Ti₃BTe (space group P2₁/m)
functional: r2SCAN
absorption of a small sphere in water (400 to 700 nm): 14 μm²/μm³
absorption of a small sphere in water (700 to 1350 nm): 5.4 μm²/μm³

K₂CoSe₂ (space group Ibam)
functional: r²SCAN+rVV10
electron effective mass: 14.00 m_e

Nb3TeI7 (space group P63mc)
functional: r²SCAN+rVV10
hole mass (in the ab plane): 10 m_e
hole mass (along c): 5.8 m_e

C₄H₂N₃O₄Rb (space group P2₁/c)
functional: r²SCAN+rVV10
electron mass (at 3° from c): 2.8 m_e
electron mass (along b): 4.3 m_e
electron mass (at 3° from the normal to the bc plane): 6.2 m_e

V₅Mo₂Ir (space group I4/mmm)
functional: r2SCAN
plasma frequency: 5.07 eV
rms Fermi velocity: 5.37 ×10⁵ m/s
resistivity times mean free path: 11.1 ×10⁻¹⁶ Ω m²
lowest plasma frequency: 4.96 eV
highest plasma frequency: 5.12 eV
resistivity times mean free path along best axis: 10.9 ×10⁻¹⁶ Ω m²

Fe₂Ni₄Al₂₇ (space group P1)
functional: r2SCAN
formation energy: -0.3 eV/atom

K₂TlAsCl₆ (space group R3)
functional: r²SCAN+rVV10
nearest neighbours (As–Cl): 2.49 Å
nearest neighbours (Tl–Cl): 3.02 Å
nearest neighbours (K–Cl): 3.10 Å

Sc₂ZrRu (space group Imm2)
functional: r2SCAN
quadrupole coupling size (Ru): 128 MHz
highest NQR line (Ru): 35.4 MHz

Ba₃BiSb (space group P2₁/c)
functional: r²SCAN+rVV10
bulk over shear modulus: 2.18
longitudinal sound speed: 2.61 km/s
transverse sound speed: 1.39 km/s
mean sound speed: 1.56 km/s
Debye temperature: 130 K
minimum lattice thermal conductivity: 0.24 W/(m K)

La₈GeSe₇ (space group Fm-3m)
functional: r²SCAN+rVV10
interband ε2 (0.5 eV): 10
interband ε2 (0.75 eV): 2.8
interband ε2 (1 eV): 2.0
interband ε2 (1.25 eV): 1.5
interband ε2 (1.5 eV): 2.0
interband ε2 (2 eV): 4.5

SrCu2Se2 (space group Pnma)
functional: r2SCAN
electrons per atom (filled shells, Cu 3d): 9.8
band centre from the valence band top (filled shells, Cu 3d): -2.41 eV
electrons per atom (filled shells, Se 4p): 5.1
band centre from the valence band top (filled shells, Se 4p): -3.83 eV

MgNi₆In₈ (space group R-3)
functional: r2SCAN
nearest neighbours (Ni–In): 2.59 Å
nearest neighbours (Mg–Ni): 2.65 Å